Calculated properties

tellurium-doped Hf$_{0.5}$Zr$_{0.5}$O$_{2}$ in the polar Pca2_1 phase, Te on 6.25% of cation sites, all stresses relaxed to zero, one SQS model Hf$_{15}$Zr$_{15}$Te$_{2}$O$_{64}$, homogeneous (not domain-wall) switching with polar and spacer layers swapped by GGA-PBEsol (remark: the same calculation in r2SCAN+rVV10 missed its lab check; another path to the same state is lower; real films switch at far lower fields) → ideal coercive field from the steepest point of the switching energy profile, forward 16.1 MV/cm, backward intrinsic coercive field (maximum-slope estimate from the switching path) 14.9 MV/cm
Mn at the Σ5 (310)[001] symmetric tilt boundary in body-centred cubic Mo, dopant on Mo site, 6.37 dopant atoms/nm² by GGA-PBEsol (remark: the functionals differ on the solute's moment) → moment on the Mn solute atom 1.83 Bohr magnetons
reaction of adsorbed N(CH$_{3}$)$_{2}$ with adsorbed HCOOH to form adsorbed HN(CH$_{3}$)$_{2}$ and HCOO on W(110) by rev-vdW-DF2 (remark: not checked against measurements) → energy change of the surface reaction, each species adsorbed on its own -0.36 eV
CH$_{3}$OH on EtCp-precovered Ru(0001) (1.9 EtCp/nm²), periodic surface cell of 1.59 square nanometres by RPBE//rev-vdW-DF2 (remark: the same calculation in rev-vdW-DF2 missed its lab check on clean surfaces) → binding energy to the surface (negative if bound) 0.02 eV
amorphous InGaZnO4 of low density (5.53 g/cm³), In atom (with a share of the trapped electrons; neighbours O at 2.14, 2.18 and 2.22 Å; nearest metal In at 3.05 Å; 4.12 Å from the defect) at interstitial H (charge -1; as a hydroxyl; nearest metals Ga at 2.4 Å, Ga at 2.5 Å, Zn at 2.5 Å, Zn at 2.7 Å and In at 2.9 Å) by HSE06 on r2SCAN geometries (remark: such values missed their lab check, which had only other elements; a learned potential made the glass; metals trap two of the electrons, and in HSE06 such forms are almost never as stable as charge +1; includes a lasting rearrangement of the glass) → QCC C_Q for In-115 -195 MHz, electric field gradient asymmetry parameter 0.57
fcc Cu(001) / bcc Mo(001) junction, stacking from bottom to top, 8:5 coincidence cell, strain ≤ 0.8%, close-packed rows rotated by 18° from one crystal to the next by r2SCAN + Landauer transport (remark: this method missed its lab check; an idealized interface; it has moments that may be an artifact) → ASR (area-specific resistance) 1.03 fΩ m², mean electron reflection probability for incidence from the lower Cu 52.5 %, average reflection probability R for electrons incident from the upper Mo side 57.0 %, Landauer conductance per unit area 0.5301 ×10¹⁵ S/m²
gaseous ReBr, name: rhenium monobromide by binary-encounter-Bethe (BEB) theory on Hartree-Fock orbitals with an ωB97M-V threshold (remark: not checked against measurements; Hartree-Fock's electronic state may differ from DFT's; a ground state's spin is unsure) → σ$_{max}$ (total electron-impact ionization) 9.63 Å², position of the maximum in the electron ionisation cross-section 60 eV
bond-breaking step that turns adsorbed CH$_{2}$OH into adsorbed CHOH plus hydrogen adatom on Ni/Si-terminated NiSi(111) by harmonic transition-state theory on r2SCAN+rVV10//rev-vdW-DF2 (remark: the same calculation in rev-vdW-DF2 missed its lab check on barriers; the barrier may be too low, as DFT didn't follow the whole path) → log10 of the forward rate constant in s⁻¹ at 200 °C 1.6, log10 of the forward rate constant in s⁻¹ at 300 °C 3.7, log10 of the forward rate constant in s⁻¹ at 400 °C 5.2, common logarithm of the rate constant of the back reaction in s⁻¹ per site, at 300 °C and unit coverages 2.4
vacuum-separated Hf$_{0.5}$Zr$_{0.5}$O$_{2}$ (101) slab containing 3 cation planes and constructed from the non-centrosymmetric orthorhombic structure (space group Pca2_1), c-axis bulk polarization, alternating hafnium and zirconium planes, uncovered surfaces, face polarity assigned as cut by r2SCAN+rVV10 (remark: not checked against measurements; the film left that phase as it relaxed, and what it became depends on the search) → excess stress per surface in the direction of the 5.04 Å cell edge (positive values tensile) -1.02 N/m, surface excess stress per side of the slab, at right angles to the 5.04 Å cell axis (negative if compressive) 2.73 N/m, per-face excess shear stress magnitude along the 5.04 Å cell vector 0.25 N/m
Al-doped polar orthorhombic HfO$_{2}$ (Pca2₁) with Al on 6.25% of cation sites and charge-compensating vacancies on 1.56% of O sites, ε$_{biax}$ = -1%, (111) film, one Hf$_{30}$Al$_{2}$O$_{63}$ SQS, monodomain, axes: 1 long, 3 along P (P = 0 in fluorite) by r²SCAN (remark: not checked against measurements) → elastic stiffness constant C$_{11}$ 346 GPa, elastic stiffness constant C$_{22}$ 411 GPa, elastic stiffness constant C$_{33}$ 414 GPa, elastic stiffness constant C$_{23}$ 137 GPa, elastic stiffness constant C$_{13}$ 105 GPa, elastic stiffness constant C$_{12}$ 138 GPa
selenium–bromine neutral-atom pair in isolation, lowest-lying state found, classical elastic scattering, repulsive part of the interaction, vs. relative kinetic energy by scalar-relativistic ωB97M-V (remark: not checked against measurements) → momentum-transfer cross section at 100 eV 4.37 Å², momentum-transfer cross section at 300 eV 2.65 Å², momentum-transfer cross section at 1000 eV 1.43 Å², momentum-transfer cross section at 3000 eV 0.750 Å²
H_i in a-In-Ga-Zn-O (In:Ga:Zn = 4:2:3), E$_{F}$ at CBM, ½H$_{2}$ as reference state, 168-atom structure no. 2 by HISS (remark: a learned potential made the glass; the activation energy is too high, to judge by measurements; the highest saddle's energy is only estimated) → formation plus migration energy for long-range diffusion, from the lowest-energy site, charge state +1 0.43 eV
SiFI₂ on Ru/Si-terminated RuSi(110) (CsCl prototype) by optB88-vdW//rev-vdW-DF2 (remark: the same calculation in rev-vdW-DF2 missed its lab check) → energy of formation from HF(g), SiH$_{4}$(g), HI(g) and H$_{2}$(g) -4.75 eV
gaseous CH4, name: methane by ωB97X-D3(BJ) → center-to-ligand C-H separation 1.091 Å, H–C–H angle 109 degrees
TiSnSb [Fddd], structure optimized with r2SCAN, axes chosen so that c > b > a by HSE → ballistic conductance per unit area across the (111) plane 0.363 ×10¹⁵ S/m²
step in which adsorbed Al(CH$_{3}$)$_{2}$Cl and adsorbed TaBr$_{5}$ react to give adsorbed Al(CH$_{3}$)$_{2}$BrCl and adsorbed TaBr$_{4}$ on Al-terminated Al$_{3}$Ta(110) by harmonic transition-state theory on r2SCAN+rVV10//rev-vdW-DF2 (remark: the same calculation in rev-vdW-DF2 missed its lab check on barriers; further bonds break past the saddle) → log10 k$_{fwd}$ (s⁻¹ per site, unit coverages) at 200 °C 2.0, log10 k$_{fwd}$ (s⁻¹ per site, unit coverages) at 300 °C 3.8, log10 k$_{fwd}$ (s⁻¹ per site, unit coverages) at 400 °C 5.1, common logarithm of the rate constant of the back reaction in s⁻¹ per site, at 300 °C and unit coverages -2.3
Hf$_{0.5}$Zr$_{0.5}$O$_{2}$:La,Y (P21/c monoclinic), La on 6.25% and Y on 6.25% of cation sites, compensating vacancies on 3.12% of O sites, σ = 0, single SQS configuration, Hf$_{14}$Zr$_{14}$La$_{2}$Y$_{2}$O$_{62}$ by HSE06 on r2SCAN+rVV10 geometries (remark: not checked against measurements) → HOMO offset relative to the polar orthorhombic Pca2_1 phase, with levels aligned at the anions 0.08 eV, CBM position referenced to the CBM of the polar Pca21 phase, using anion alignment -0.34 eV
bare Co(0001), full inhibitor layer of butanethiol (bound by BuSH → C4H9S* + ½ H2), 1.47 nm² cell, 6.1 molecules per nm² by r2SCAN+rVV10 → electron work function 3.05 eV
gas-phase dissociative ionization e⁻ + SiMe(NC4H8) → SiMe⁺ + NC4H8 + 2 e⁻, ligand: pyrrolidino by ωB97M-V//ωB97X-D3(BJ) (remark: not checked against measurements) → 0 K thermochemical threshold energy 10.81 eV
gaseous IrMe(CO)4, name: tetracarbonyl(methyl)iridium by ωB97M-V//ωB97X-D3(BJ) → energy of the relaxed cation relative to the cation at the neutral geometry -1.14 eV
amorphous form of Ga$_{2}$O$_{3}$, Ga atom (with a share of the trapped electrons; neighbours O at 1.91, 1.93 and 2.10 Å; nearest metal Ga at 2.48 Å; 3.69 Å from the defect) at interstitial H (charge -1; as a hydroxyl; nearest metals Ga at 2.4 Å, Ga at 2.7 Å, Ga at 3.6 Å, Ga at 3.7 Å and Ga at 3.7 Å) by r²SCAN (remark: such values missed their lab check; a learned potential made the glass; metals trap two of the electrons, and in HSE06 such forms are almost never as stable as charge +1) → nuclear quadrupole coupling constant C_Q of ⁷¹Ga -35.6 MHz, electric field gradient asymmetry parameter 0.45
bond-breaking step that turns adsorbed CH$_{2}$OH into adsorbed CHOH plus hydrogen adatom on Al/Sc-terminated Al$_{3}$Sc(111) by harmonic transition-state theory on RPBE//rev-vdW-DF2 → log10 of the forward rate constant in s⁻¹ at 200 °C 0.8, log10 of the forward rate constant in s⁻¹ at 300 °C 2.9, log10 of the forward rate constant in s⁻¹ at 400 °C 4.4, common logarithm of the rate constant of the back reaction in s⁻¹ per site, at 300 °C and unit coverages 2.4
amorphous Si$_{3}$N$_{4}$, surface groups: 4.3 NH$_{2}$/nm² + 4.3 NH/nm², reaction [C5HF6O2]* + Ru(tmm)(CO)3 → [C5HF6O2]Ru(tmm)(CO)2* + CO (Ru(tmm)(CO)3 = tricarbonyl(trimethylenemethane)ruthenium) at a full inhibitor layer of hexafluoroacetylacetone (enol) (bound by Hhfac + NH2* → C5HO2F6* + NH3; 1.7 per nm²), less one molecule per cell,, at a gas pressure of 10 Pa, in a 1.16 nm² simulation cell by transition-state theory on HSE06-D3(BJ)//r2SCAN+rVV10 (remark: not checked against measurements; its edge-sharing tetrahedra may be unusually reactive; one patch of a glass that a learned potential made; the slab has a lower form; with estimated vibrations) → log10 of the net rate per site in s⁻¹ at 150 °C, ignoring competing reactions -15.8, log10 of the net rate per site in s⁻¹ at 250 °C, ignoring competing reactions -12.9, log10 of the net rate per site in s⁻¹ at 350 °C, ignoring competing reactions -10.9
POCl$_{3}$ adsorbed on the clean Cu(111) surface, not dissociated, surface concentration 1.14E14 cm-2 by vdW-DF2 (remark: the same calculation in r2SCAN+rVV10 missed its lab check; at best metastable, as a reacted form is lower in r2SCAN+rVV10) → ΔE$_{ads}$ (negative means binding) -0.38 eV
Rh self-diffusion along the coincidence interface of Rh(111) with Ta-terminated WC-type TaN(0001), 16:13 surface unit cells, twist angle 13.9°, in-plane strain in TaN of 1.5% and 1.5% by RPBE (remark: the same calculation in r2SCAN missed its lab check; an idealized interface) → energy required to form a Rh vacancy 1.26 eV, SIA formation energy of Rh 4.30 eV
gas-phase dissociation InMe2(GeH3) → InMe2 + GeH3 by ωB97M-V//ωB97X-D3(BJ) (remark: not checked against measurements) → BDE(0 K) 2.61 eV
gaseous As(SH)2, name: bis(sulfanyl)arsenic by ωB97M-V//ωB97X-D3(BJ) → energy of the relaxed cation relative to the cation at the neutral geometry -0.19 eV, energy of the relaxed anion relative to the anion at the neutral geometry -0.74 eV
a parallel bilayer of PtS2 on H-MoTe2 in AbA BcA stacking, sites lettered from the bottom, anions in capitals, strained to a common lattice by HSE06 on r2SCAN+rVV10 geometries (remark: not checked against measurements) → calculated E$_{gap}$ 1.16 eV
scission of CH$_{3}$NH$_{2}$* into CH$_{3}$NH* and H* on the (100) face of the δ phase of Ni$_{2}$Si terminated by Ni (axes b < a < c) by rev-vdW-DF2 (remark: this method missed its lab check) → transition-state energy relative to the adsorbed reactant 1.39 eV, apparent activation barrier, referenced to the gas-phase reactant -0.05 eV
fluorine-on-oxygen substitutional defect in amorphous indium-gallium-zinc oxide (In:Ga:Zn molar ratio of 3:1:2), at an O site with original In–O bond lengths of 2.08, 2.16, 2.20 and 2.28 Å by r²SCAN (remark: a learned potential made the glass; not checked against measurements; one site in one model; in a larger cell the conduction band may take its electrons) → (+/−) level's depth below the conduction band minimum -0.83 eV
cleavage of the GeI$_{3}$–I bond in gas-phase GeI$_{4}$ by B2GP-PLYP-D3(BJ)//ωB97X-D3(BJ) (remark: not checked against measurements) → BDE(0 K) 2.33 eV
AlH$_{2}$I(ads) on Al-terminated CuAl$_{2}$(001), θ phase by rev-vdW-DF2 (remark: this method missed its lab check on binding energies) → harmonic free energy of adsorption at 10 Pa and 200 °C -0.59 eV, harmonic free energy of adsorption at 10 Pa and 300 °C -0.32 eV, harmonic free energy of adsorption at 10 Pa and 400 °C -0.05 eV